First-principles data

With r2SCAN+rVV10, we obtain for the band of the rock of CH3 bonded to Si (mixed with the antisymmetric Si-C stretch of CH3 bonded to Si; the 3rd highest in wavenumber of 3 such; 2 modes per cell) at the reacting site after the step SiMe3(NMe2) → SiMe3* + NMe2* on bare α-quartz SiO2(0001), closed by siloxane bridges (1.4 nm² cell) (remark: such values missed their lab check in r2SCAN+rVV10; the product may have lower forms) an intensity-weighted band centre (harmonic) of 687 1/cm and a ν̃_harm with H replaced by ²H of 544 1/cm.